Computed values

PW91 predicts that Mg2CdCaSe4 (#8) (lattice fixed to that of Mg2CdCaS4) has an effective mass of electrons of 0.19 mₑ.
GGA-PBE gives a sheet of SnPtS2Se2 (+1.2% biaxial strain in its plane) (remark: doubtful: the result may have an error that comes from the set-up or the analysis) an effective mass of electrons of 0.49 mₑ.
GGA-PBE predicts that monoclinic In2Ge2O7 ([100] axis strained uniaxially by +1.6%) has an effective mass of electrons of 0.23 mₑ.
PBE+D3(BJ) predicts that Cd4S3Se (R3m) (+2% biaxial strain in the (0001) plane, other dimensions held) has an effective mass of electrons of 0.09 mₑ.
GGA-PBE gives Cd4SbB3O10 (#8) ((010) biaxial strain, ε = -3%) an effective mass of electrons of 1.00 mₑ.
LDA gives Rb2InAlSe4 (I-42m) an effective mass of electrons of 0.23 mₑ.
GGA-PBE gives AlBNP (#156) ((0001)-plane biaxial strain: -3%, cell clamped out of plane) an effective mass of electrons of 0.42 mₑ.
GGA-PBEsol gives Sr2MnO4 (#139) ([110] axis strained uniaxially by +2%) (remark: doubtful) an effective mass of electrons of 0.38 mₑ.
r²SCAN predicts that GaAl2N3 (#21) ((100) biaxial strain, ε = +3%) has an effective mass of electrons of 0.27 mₑ.
SCAN gives Zn3SSe2 (#44) an effective mass of electrons of 0.15 mₑ.
optB86b-vdW predicts that AlBP2 (#25) has an effective mass of electrons of 0.44 mₑ.
r²SCAN gives 4H-SiC an effective mass of electrons of 0.35 mₑ. In the lab, it shows an electron mass of 0.4 m_e (4H, per valley with 3 valleys, used for Richardson constant on (0001)).
PBE+D3 predicts that ordered In0.25Ga0.75Se (#8) has an effective mass of electrons of 0.10 mₑ.
r²SCAN gives ScAl3O6 (#146) an effective mass of electrons of 2.58 mₑ.
PBE+D3(BJ) gives ordered In0.25Ga0.5Al0.25Se (#156) ((0001) biaxial strain, ε = +1%) (remark: doubtful) an effective mass of electrons of 0.11 mₑ.
r2SCAN+D3(BJ) predicts that GeSiC2 (P-6m2) (+1% uniaxial strain along [0001]) has an effective mass of electrons of 0.48 mₑ.